Computed values

Task: estimate the r2SCAN meta-GGA result for a (1 0 0) slab of monoclinic ZnSb₂ in P2₁/c (thickness t = 9.8 Å).
Answer: valence band maximum below the vacuum level 4.6 eV

Task: estimate the DFT (PBEsol) result for a (11-20) slab of hexagonal BaTlSb in P6₃mc (thickness t = 9.7 Å).
Answer: valence band maximum below the vacuum level 3.5 eV